{"compound": "cubic titanium trialuminide", "system": "compare: structure", "method": "PBEsol against the same structure relaxed again", "PBEsol total energy minus that of the lower structure in the attempt's report [meV per atom]": 35}